1. Cd$_{5}$Hg$_{3}$Te$_{8}$ (Pm, monoclinic), Pm ordering, 46% unlike pairs: PET-OMat-S (machine-learned potential) total energy with respect to the Pm configuration with 33% unlike-atom pairs 0.567 meV/atom
2. Ge4 S1 Se1 Te2 (P1): rev-vdW-DF2 total energy with respect to the Pm configuration with 33% unlike-atom pairs 2.171 meV/atom